Computed values

When AlCuSTe in No. 9 (biaxial ε$_{∥}$ = +2%, (001) plane) is calculated with evGW@r²SCAN, the calculated band gap is 2.2 eV. We ran r2SCAN on MgSrBa$_{2}$ in No. 123 (same cell size and shape as Ba$_{2}$SrZn) and found that its density of states within about 0.2 eV of the Fermi level is 1.200 states/eV per atom, its Drude plasma energy (mean over directions) is 2.676 eV, its Drude plasma energy (in the basal plane) is 2.812 eV, its Drude plasma energy (along c) is 2.380 eV, its resistivity times mean free path, ρλ (mean over directions) is 23.86 10⁻¹⁶ Ω m² and its resistivity times mean free path, ρλ (in the basal plane) is 22.30 10⁻¹⁶ Ω m². When Co$_{4}$Y$_{2}$SiGeAs$_{2}$ in No. 38 is calculated with r2SCAN, the mean distance from Ge to its 5 nearest neighbours is 2.370 Å. When Ag$_{4}$PdSr in No. 187 is calculated with PET-OMAD-S (machine-learned potential) (remark: without LO-TO splitting), the highest zone-center phonon is 214 cm⁻¹. We ran HSE06 on Ti$_{2}$SiGe$_{3}$ in No. 38 (same cell size and shape as Mo$_{2}$SiGe$_{3}$) and found that its density of states within about 0.2 eV of the Fermi level is 0.564 states/eV per atom. When RbWF$_{6}$ (rubidium hexafluorotungstate(V)) in No. 148 (same cell size and shape as RbCrF$_{6}$) is calculated with PBEsol (remark: doubtful: the cells may be in different spin or electronic states, so their differences needn't come from the stated change), the lowest optical phonon at the zone centre (negative if imaginary) is 71.58 cm⁻¹. We ran PBEsol+DMFT on Pd (palladium) and found that its largest lasting moment of a d shell in the paramagnet is 0.135 μB, its largest instantaneous moment of a d shell is 0.734 μB and its mass enhancement of the quasiparticles is 1.290. When Rb2K2BeAs2 in R-3m is calculated with SCAN, the electron effective mass is 0.28 electron masses.